Simulation summary

VNi (Cmmm)
functional: PBEsol
density: 7.858 g/cm³
mean distance to the nearest neighbour: 2.447 Å
lattice constant a: 5.964 Å
lattice constant b: 6.262 Å
lattice constant c: 2.481 Å
mean distance from the Ni site to its 13 nearest neighbours: 2.609 Å

intermetallic VMnGa (I4mm, no. 107), in the unit cell of VMnAl
functional: r2SCAN
calculated band gap: 0.00 eV

BeSnPAs (I212121)
functional: LMBJ
hole mass (harmonic mean over directions): 0.241 m_e

yttrium nitride Y2N (I41/amd, no. 141)
functional: r2SCAN
density: 5.100 g/cm³
mean distance to the nearest neighbour: 2.425 Å
lattice constant a: 4.833 Å
lattice constant c: 10.70 Å
mean distance from the Y site to its 3 nearest neighbours: 2.439 Å